Ti2C [P-3m1], (10-10) surface, 10.5 Å film
functional: vdW-DF3-opt2
remark: doubtful: it includes the strain energy of another functional's geometry
surface energy σ: 2.76 J m⁻²

In2SbSe [P4/mmm, No. 123], (110) slab, 8.9 Å film
functional: DFT (r2SCAN)
remark: doubtful
vacuum work function: 4.29 eV

Pt2AuTe3 [P-3m1, No. 164], (0001) slab, 15.3 Å film
functional: optB88-vdW
remark: doubtful: it includes the strain energy of another functional's geometry
surface energy σ: 0.37 J m⁻²

RaPdO3 [P6_3mc, No. 186], V_O⁰ center, 30-atom cell
functional: TASK
calculated energy separation between the highest filled and lowest empty states: 0.828 eV